First-principles data

formula; space group; case; theory; result
Pd2In3; P-3m1; -1.2% uniaxial strain along [0001]; r²SCAN+SOC; "density of states within about 0.2 eV of the Fermi energy 0.283 states/eV per atom; strain energy E_s 1.178 meV per atom; tension-positive uniaxial stress -1.397 GPa"
AlGaCu2OSe3; P1, #1; at the lattice parameters of Cu2InAlOSe3; PBEsol; lowest optical-branch frequency at the BZ center (negative for an imaginary mode) 46.90 cm⁻¹
lanthanum ruthenium platinum silicide La2RuPtSi6; Amm2, #38; -; r2SCAN; K_0 122 GPa
AlInB2P4; Pmm2, #25; at 2.5 GPa; HSE06; cell volume per atom 16.4 Å^3/atom
Lu3C2; P-3m1; -; optB88-vdW; cell volume per atom 18.4 Å^3/atom
Ag9Cu; P4/mmm; -; HSE06; cell volume per atom 17.2 Å^3/atom
MgTlO6I; P312; -; LDA; electron effective mass 0.21 m₀
cobalt aluminum silicide Co2AlSi; Immm, #71; -; LDA; magnetic moment 0.22 μB per atom